Simulation summary

HNMe2 adsorbed on bare monoclinic WO3(001), coverage 0.92 per nm², intact by r2SCAN+rVV10 => minimum N-W distance between adsorbate N and surface W 2.39 Å, largest Δr(C–N) upon adsorption 0.028 Å, largest Δr(C–H) upon adsorption -0.011 Å